TaNbCo4Mo2 (P-4m2), +1% biaxial strain in the (001) plane by PBEsol -> average volume per atom 13.2 Å³/atom